We ran r2SCAN+rVV10//rev-vdW-DF2 on the reaction Ru(chd)(CO)3* → Ru(CO)3* + chd* on Ru(0001) precovered with 10.1 H per nm² (1.59 nm² cell, chd: 1,3-cyclohexadiene) (remark: the same calculation in rev-vdW-DF2 missed its lab check on clean surfaces' barriers; the barrier may be too high, as the path starts above the reactants' lowest state; the search may have missed a lower arrangement of the layer; only an estimate, as no saddle converged; the clean surface's value is doubtful) and found that its change in transition-state energy from the clean surface, with both energies relative to the gas is 0.74 eV. When the reaction Ir(acac)3* + O* → Ir(CH3C(O)CC(CH3)O)(acac)2* + OH* on Ir(111) precovered with 5.0 O per nm² (1.61 nm² cell, acac: acetylacetonate) is calculated with RPBE//rev-vdW-DF2 (remark: the barrier may be too high, as the path starts above the reactants' lowest state; the clean surface was searched harder than the layer; the clean surface's cell may differ in width), the change in transition-state energy from the clean surface, with both energies relative to the gas is 0.35 eV. When the reaction MoCl* → Mo* + Cl* on Mo(110) precovered with 14.3 Si per nm² (1.12 nm² cell) is calculated with RPBE//rev-vdW-DF2 (remark: the barrier may be too high, as the path starts above the reactants' lowest state; the surface itself rearranges), the change in transition-state energy from the clean surface, with both energies relative to the gas is 0.15 eV. We ran RPBE//rev-vdW-DF2 on the reaction Rh(cod)(Cp)* → Rh(cyclo[CH2CH2CHCHCH2CHCHCH])(Cp)* + H* on Rh(111) precovered with 1.3 (Cp) per nm² (1.57 nm² cell, cod: 1,5-cyclooctadiene) and found that its change in transition-state energy from the clean surface, with both energies relative to the gas is 0.35 eV.